Simulation summary

crystal  symmetry  case  method  remark  result
Sn3SiC4  P-43m  -  DFT-PBEsol  -  average high-frequency dielectric constant 8.941; isotropically averaged refractive index n(λ → ∞) 2.990; birefringence Δn (ne − no) 0.000
BN  P63/mmc  +3.6% biaxial strain in the (0001) plane  DFT-r2SCAN  -  me* 0.57 m0
HgSe  P3121  same cell size and shape as HgS  DFT-r2SCAN  -  average DOS within approximately ±0.4 eV of the Fermi level 0.342 states/eV per atom
LuSi2  P6/mmm  (0001) in-plane biaxial strain of +0.5%  DFT-PBE  -  average DOS within approximately ±0.2 eV of the Fermi level 0.537 states/eV per atom; mean Fermi velocity ⟨vF⟩ 6.982 10⁵ m/s; total energy per atom referenced to zero strain 0.346 meV/atom; average in-plane stress (σxx + σyy)/2 (tensile > 0) 0.854 GPa
HgZn3S4  P3m1  +0.75% biaxial strain in the (0001) plane  DFT (LDA)  -  me* 0.10 m0
NiFe3  Pm-3m  -  DFT-PBEsol  doubtful  average DOS within approximately ±0.2 eV of the Fermi level 1.783 states/eV per atom; mean Fermi velocity ⟨vF⟩ 2.742 10⁵ m/s
PbNi4CaSi2  P-6m2  -  SevenNet-0 (machine-learned potential)  -  elastic stiffness constant C44 20.87 GPa; Poisson's ratio νH in the Hill approximation 0.337; polycrystalline longitudinal elastic wave velocity vl 4.113 km s⁻¹; isotropic aggregate VS 2.040 km s⁻¹; Debye temperature from elastic wave velocities 268.4 K
Au2LiAs2  I4/mmm  -  PET-OMAD-S (machine-learned potential)  without LO-TO splitting  highest phonon wavenumber at q = 0 (without LO–TO splitting) 267 cm^-1
CuSbBr2I2  P2/m  under 1.5 GPa pressure  PBE+D3(BJ)  doubtful: the gap is so narrow that the bands may be inverted  hole effective mass (harmonic mean over directions) 0.820 m0
ScGe2SbTe5  P3m1  (0001) in-plane biaxial strain of +3%  HSE03  -  calculated smallest valence-to-conduction band gap at the same k-point 0.523 eV
AuAgO  P4/mmm  under 2.5 GPa pressure  DFT-PBEsol  -  average DOS within approximately ±0.2 eV of the Fermi level 0.232 states/eV per atom; mean Fermi velocity ⟨vF⟩ 7.842 10⁵ m/s
TaAsF  P3m1  -  PBE+D3(BJ)  -  average DOS within approximately ±0.2 eV of the Fermi level 0.292 states/eV per atom; mean Fermi velocity ⟨vF⟩ 7.156 10⁵ m/s
In2B2N3P  Cm  -  DFT-PBE  -  average distance from the In site to its first coordination shell 2.149 Å
NiCuS2  P-6m2  -  DFT (LDA)  -  total magnetic moment per atom 0.00 Bohr magnetons per atom
Cr6BSnSi  P-6  -  revPBE  -  average DOS within approximately ±0.2 eV of the Fermi level 0.969 states/eV per atom
MgZnNBr  R3m  at 1.5 GPa  r2SCAN+D3(BJ)  -  lattice constant a 3.327 Å; cell parameter along the c axis 18.12 Å; D_calc 5.266 g cm⁻³; mean distance to the closest neighbouring atom 2.269 Å; shortest bond length from Zn to its first coordination sphere 2.089 Å; distance from Zn to its farthest first-shell neighbor 2.089 Å
TiHfPb2O6  Pmm2  (001) in-plane biaxial strain of +1%  DFT-PBEsol  doubtful  distance from O to its farthest first-shell neighbor 2.185 Å
TiLuSeO6  P312  -  MACE-MPA-0 (machine-learned potential)  without LO-TO splitting  highest phonon wavenumber at q = 0 (without LO–TO splitting) 645 cm^-1
ZrSi3C2Ge2  P3m1  -  GFN1-xTB (tight binding)  -  volume 17.5 Å3/atom
Al2AsBi  P3m1  -  DFT-PBE  doubtful: the k-mesh, or the interpolation on it, may be too coarse  isotropic aggregate VS 2.182 km s⁻¹; Debye temperature from elastic wave velocities 238.6 K
LiNa5S6  Amm2  -  DFT-PBE  -  volume 22.0 Å3/atom
YbGeP2  P3m1  -  DFT-PBEsol  4f levels left out  calculated E_gap 0.00 eV
GaInSSe  R3m  -  PBE+D3(BJ)  -  me* 0.12 m0
GeHf2N4  R3m  -  rev-vdW-DF2  -  me* 0.16 m0
Al3TiO6  R3  (0001) in-plane biaxial strain of +2.25%  DFT (LDA)  -  average DOS within approximately ±0.2 eV of the Fermi level 0.563 states/eV per atom; near-EF spin polarization 100 %; max. atomic spin moment ms 1.006 μB
Ge3Si5  Amm2  -1.6% [010] uniaxial strain  Tersoff (force field)  -  total energy per atom referenced to zero strain 2.396 meV/atom; uniaxial tensile stress (negative in compression) -2.276 GPa
VNbTi2N4  Pmmm  (001) in-plane biaxial strain of -2%  GFN1-xTB (tight binding)  -  volume 8.1 Å3/atom
paraelectric LiNbO3  R-3c  at 5 GPa  DFT-PBE  -  ΔV/V0 -3.108 %
ZnNi2TiSr  Amm2  -  rSCAN  -  average DOS within approximately ±0.2 eV of the Fermi level 0.773 states/eV per atom
Ti3ZrSe8  C222  -  SevenNet-l3i5 (machine-learned potential)  without LO-TO splitting  highest phonon wavenumber at q = 0 (without LO–TO splitting) 256 cm^-1
Sn2Hf2TeS3Se4  -  two-dimensional crystal  HSE06@PBE  -  calculated E_gap 0.50 eV
SnSiO4  I-4  -  SevenNet-0 (machine-learned potential)  -  incompressibility 18 GPa